Simulation summary

We ran PBEsol + transition-state theory with r2SCAN vibrations on MoSi2 (molybdenum silicide) [I4/mmm] (0.2 at.% excess Mo) (remark: the same calculation in r2SCAN missed its lab check on diffusion in compounds; may not be converged with the cell's size; a lower path may exist) and found that its Arrhenius activation energy at 300 °C of the net-transport (not tracer) diffusivity of whole formula units (in the basal plane) is 1.56 eV, its log10 of the net-transport (not tracer) diffusivity of whole formula units in cm²/s at 100 °C (in the basal plane) is -24.2, its log10 of the net-transport (not tracer) diffusivity of whole formula units in cm²/s at 300 °C (in the basal plane) is -16.8 and its log10 of the net-transport (not tracer) diffusivity of whole formula units in cm²/s at 400 °C (in the basal plane) is -14.7.